First-principles data

crystal, symmetry, system, method, remark, result
a-Hf0.5Zr0.5O2/a-SiO2 stack, -, O atom (bonded to 1 Si at 1.64 Å and 2 Hf at 2.15 to 2.27 Å; 2.6 Å from the defect's centre; 0.2 Å into the amorphous SiO2 from the interface) at interstitial H (charge -1; 0.5 Å into the amorphous SiO2 from the interface) in a stack, HSE06 ΔSCF, atoms' shifts narrowly missed their lab check; one small model of the interface; includes a wider rearrangement of the stack; includes this model's interface dipole, core-level O 1s binding-energy shift (relative to the mean line inside the amorphous Hf0.5Zr0.5O2 without the defect) 0.88 eV
amorphous HfAl2O5 with one added K atom, -, "charge q = +1, E_F − E_VBM = E_g/2, mean of the per-cell minimum-energy sites", PBEsol on r2SCAN geometries, not checked against measurements; a learned potential made the glass; the glass settled further in some cells, solution energy (against bulk K) -1.19 eV; solution energy (against a free K atom) -2.12 eV
rutile SnO2, P42/mnm, "In_Sn-N_O complex, charge +3, spin 1/2, about C1 symmetry, nucleus: Sn with 6 O at 2.02 to 2.24 Å, 3.1 Å from the atom with the most spin", PBEsol on HSE06 geometries, the isotropic part lacks core polarization, isotropic ¹¹⁹Sn hyperfine coupling a -338 MHz; axial ¹¹⁹Sn hyperfine coupling b (A∥ = a + 2b) -13.9 MHz
"Hf(NMe2)4 adsorbed on hydroxylated monoclinic ZrO2(-111), with 2.3 terminal OH, 2.3 bridging OH and 2.3 H2O per nm²", -, "molecular adsorption, coverage 0.75 nm⁻²", r2SCAN+rVV10, "not checked against measurements; partly dissociated, with a bond stretched by over 18%; at best metastable, as a reacted form is lower in r2SCAN+rVV10; a bond of the surface opens", adsorption energy (negative if bound) -1.77 eV